Computed values

formula; symmetry; theory; remark; volume [Å³/atom]
Mn3BN3; P4/mmm; r²SCAN; doubtful; 9.9